crystal	space group	case	functional	remark	photon energy at which the absorption coefficient reaches 1 μm⁻¹ [eV]
K18Pr16Se3S32	P2	gap: own, wavelength: 589, thickness: 500	r²SCAN+rVV10 with independent particles and r²SCAN+rVV10's gap, where absorption reaches 1 per μm	by direct transitions alone, 0.84 eV above the indirect gap	1.84